First-principles data

Bi2Pt (P-3m1), initialized in the P-3m1 phase; SevenNet-l3i5 (machine-learned potential); E − E(Pa-3): 31.98 meV atom⁻¹
γ-BrCu; SevenNet-0 (machine-learned potential); E − E(Pa-3): -46.65 meV atom⁻¹